## La5YP2S4 in P1
DFT (r2SCAN) results
average nearest-neighbor distance around La (CN = 6): 2.962 Å

## monoclinic Bi₄Y₅La₃As₂Te₂ in #8
DFT (r2SCAN) results
average nearest-neighbor distance around La (CN = 6): 3.169 Å
average nearest-neighbor distance around Y (CN = 6): 3.137 Å